* RuAsTe in P2₁/c, monoclinic: LDA computed Eg 0.81 eV